First-principles data

At the RPBE level, 1:2 ordered perovskite barium magnesium niobate shows an enthalpy of formation of -2.74 eV atom⁻¹.